Computed values

h-boron nitride, Vac_{N}-C_{B} associate, at the measured lattice, charge +1, spin 1/2, about C2v symmetry, nucleus: B with 2 N at 1.42 to 1.47 Å, 2.66 Å from the atom with the most spin, mean of 2 alike by HSE (remark: in a test radical the isotropic part was over 25% off the all-electron value) → ¹¹B Fermi contact term A_iso 110 MHz, dipolar hyperfine coupling T of ¹¹B (A∥ = a_iso + 2T) 8.35 MHz